Simulation summary

| formula | case | theory | remark | result |
|---|---|---|---|---|
| bare 2×2 adatom–rest-atom reconstructed (111) face of Si | surface Si atom (bonded to 4 Si; 1.9 Å below the adsorbate-free surface's top heavy atom; one of 2 alike) beside reacted AlMe3 (split into C2H6Al (on Si) and CH3 (on Si)), at a coverage of 0.65/nm² | PBEsol ΔSCF on r2SCAN+rVV10 geometries | its lab check passed, but had no case like this; the real surface's full reconstruction is left out; other products may be lower | Si 2p3/2 core-level binding energy (CLBE, from the surface's pre-adsorption vacuum level, aligned to one measured peak) 104.22 eV; ΔEB(Si 2p3/2) relative to the substrate line 0.00 eV |
| bare β-Si3N4(0001) | surface Si atom (bonded to 3 N, and to Cl of the adsorbate; 0.3 Å below the adsorbate-free surface's top heavy atom; Si-N 1.60 to 1.77 Å, Si-adsorbate Cl 2.19 Å) beside intact adsorbed Si2Cl6, coverage 0.67 per nm² | HSE06 ΔSCF on r2SCAN+rVV10 geometries | its lab check passed, but had no case like this; the surface is metastable, as it has a lower form; partly dissociated, with a bond stretched by over 18%; at best metastable, as a reacted form is lower | Si 2p3/2 core-level binding energy (CLBE, from the surface's pre-adsorption vacuum level, aligned to one measured peak) 106.97 eV; ΔEB(Si 2p3/2) relative to the substrate line 0.15 eV |
| p(2×2) asymmetric-dimer phase of clean Si0.5Ge0.5(100) | surface Si atom (bonded to 2 Si and Ge, and to O of the adsorbate; 0.7 Å below the adsorbate-free surface's top heavy atom) beside intact adsorbed H2O2, at a coverage of 0.82/nm² | r2SCAN ΔSCF on r2SCAN+rVV10 geometries | one random arrangement of the alloy; at best metastable, as a reacted form is lower | Si 2p3/2 core-level binding energy (CLBE, from the surface's pre-adsorption vacuum level, aligned to one measured peak) 105.02 eV; ΔEB(Si 2p3/2) relative to the substrate line 0.81 eV; initial-state part of BE(Si 2p3/2) − BE(substrate Si 2p3/2) 0.66 eV; Si 2p3/2 final-state shift vs. the substrate line 0.15 eV |